NbHfBa₂O₆ [Fm3̄m] by GGA-PBEsol → ρ 7.66 g/cm3, signed distance to the hull of all other phases (positive above) 29 meV per atom, DOS at EF 0.22 per eV per atom